Simulation summary

PBE0 run on Bi2FeAlO6 (No. 148), neutral Al-on-Fe antisite (Al_Fe), 40-atom simulation cell (remark: not the ground state) finished: calculated largest gap near EF = 3.704 eV, calculated energy separation between the highest filled and lowest empty states = 3.704 eV, net spin magnetization integrated over the cell = 15 μB, maximum site-projected spin moment = 4.177 μB
HISS run on IrRhZn4Si2(11-20) (No. 187), 8.1 Å thick (remark: doubtful: the cells may differ in a second way, such as a distortion that only some of them made, so their differences needn't come from the stated change) finished: vacuum work function = 5.0 eV
PBEsol run on Li2CaI4(110) (No. 12), 13.0 Å thick finished: electron affinity (EA) = 2.7 eV
PBEsol run on GaB3N4 (No. 215) finished: hole effective mass (harmonic mean over directions) = 0.683 m_0, GH = 238.1 GPa, VRH-averaged elastic modulus E = 570.7 GPa, highest Γ-point phonon frequency of the simulation cell = 1015 cm^-1, formation energy referenced to the F-43m phases of GaN and BN = 332.2 meV atom⁻¹, Poisson's ratio νH in the Hill approximation = 0.199
r2SCAN run on BaSb2B2O7 (No. 155), As atom occupying a Sb lattice site (As_Sb), substituted fraction x = 1/8 finished: unit-cell edge length a = 5.078 Å, unit-cell parameter c = 22.02 Å, ⟨d⟩ from the doped site to its 3 NNs = 1.778 Å, change in average atomic volume = -1.009 %
MS2 run on ordered Zr0.5Ti0.5O2 (No. 109), neutral Zr monovacancy (V_Zr), 36-atom supercell, referenced to the pure elements (remark: doubtful: it includes the strain energy of another functional's geometry) finished: formation energy E_f = 16.7 eV
HSE06 run on ε-Fe5Al8 finished: near-Fermi-level density of states (DOS, window half-width ≈ 0.4 eV) = 0.304 states/eV per atom, spin polarisation in the vicinity of the Fermi level = -17.15 %, maximum site-projected spin moment = 2.717 μB
HSE06 run on chalcopyrite copper indium diselenide, As atom occupying a Se lattice site (As_Se), substituted fraction x = 1/16 (remark: doubtful: it includes the strain energy of another functional's geometry) finished: energy of substitution = 1.6 eV
LDA run on NaCr5Se8 (No. 12), neutral Se monovacancy (V_Se) (site 1 of 4), 28-atom supercell, referenced to the pure elements (remark: doubtful: it includes the strain energy of another functional's geometry) finished: formation energy E_f = 2.7 eV
PET-MAD-S 1.6 (machine-learned potential) run on VMo2 (No. 12) finished: volume = 15 Å³/atom
PBEsol run on pyrite-type iridium dioxide, Cd atom occupying an Ir lattice site (Cd_Ir), with 25% cadmium finished: near-Fermi-level density of states (DOS, window half-width ≈ 0.4 eV) = 0.572 states/eV per atom
BLYP run on Ti3Ir4In (No. 123), Cd atom occupying an In lattice site (Cd_In), substituted fraction x = 1/4 finished: near-Fermi-level density of states (DOS, window half-width ≈ 0.4 eV) = 0.668 states/eV per atom
PBEsol run on SrPd4Bi2 (No. 140), Au atom occupying a Pd lattice site (Au_Pd), with 12.5% gold finished: near-Fermi-level density of states (DOS, window half-width ≈ 0.4 eV) = 0.479 states/eV per atom
r2SCAN run on Y4PtZn2Al (R-3m), (11-20) surface, 9.9 Å film finished: average nearest-neighbor distance ⟨dNN⟩ = 2.934 Å, z_max − z_min of the slab's atomic positions = 7.993 Å, minimum interatomic distance = 2.783 Å
PBEsol run on In3AlN4 (Pm), neutral In vacancy (site 6 of 6), 32-atom cell, from the pure elements finished: formation energy E_f = 6.3 eV
rVV10 run on LiTlCl4 (No. 12), two-dimensional structure, 3L finished: cleaving energy = 0.2 J/m²
HSE06 run on K2Au2ZrTe4 (No. 21) finished: K0 = 23 GPa
HSE06 run on Ni5Sn7 (No. 107), Bi atom occupying a Sn lattice site (Bi_Sn) (site 3 of 3), substituted fraction x = 1/21 finished: energy of substitution = 0.9 eV
r2SCAN run on Mg2CdHgSe4(11-20) (No. 156), 6.4 Å thick finished: calculated energy band gap = 2.2 eV
PBEsol run on Sr3MgPd3 (Cmcm) finished: ΘD (elastic) = 226.1 K
PBEsol+D3 run on ordered K0.5Na1.5O (No. 74) finished: calculated energy band gap = 0.9 eV
r2SCAN run on Ti5Ru3(110) (No. 123), 6.5 Å thick finished: near-Fermi-level density of states (DOS, window half-width ≈ 0.2 eV) = 0.771 states/eV per atom
HSE06 run on potassium tetrachloroferrate(III) (No. 14), (001) slab, 4.9 Å thick finished: average nearest-neighbor distance ⟨dNN⟩ = 2.383 Å, z_max − z_min of the slab's atomic positions = 3.862 Å, minimum interatomic distance = 2.190 Å
LDA run on Cu2AsSe2S (Cmc21), (010) surface, 7.3 Å film (remark: doubtful: it includes the strain energy of another functional's geometry) finished: surface formation energy = 0.3 J/m²
GAM run on AgCu4(110) (No. 139), 7.5 Å thick finished: vacuum work function = 4.2 eV
HSE06 run on PdCuAl2 (No. 123), neutral Cu-on-Pd antisite (Cu_Pd), 32-atom supercell, referenced to the pure elements (remark: doubtful: it includes the strain energy of another functional's geometry) finished: formation energy E_f = 1.8 eV
PET-OMat-S (machine-learned potential) run on Co4Ni (Immm) (remark: without LO-TO splitting) finished: maximum zone-center phonon frequency (no LO-TO splitting) = 243 cm^-1
HSE06 run on MgCuAgTiS4 (I-4) finished: formation energy from the elements = -1.0 eV/atom
PBEsol run on BaMg4In8 (No. 12) finished: near-Fermi-level density of states (DOS, window half-width ≈ 0.4 eV) = 0.399 states/eV per atom
N12 run on RuNi3Al4 (P4/mmm) finished: near-Fermi-level density of states (DOS, window half-width ≈ 0.2 eV) = 0.484 states/eV per atom
PBEsol run on Mg3Pd, thin film exposing the (11-20) face, ca. 12 Å thick, outermost magnesium exchanged for lithium finished: average nearest-neighbor distance ⟨dNN⟩ = 2.644 Å, vertical height h between the lowest and highest atoms = 9.214 Å, nearest-neighbour distance from a substitution site to the rest of the slab = 2.620 Å
HSE06 run on V5Cr4Zn(101) (No. 123), 8.6 Å thick finished: vacuum work function = 3.7 eV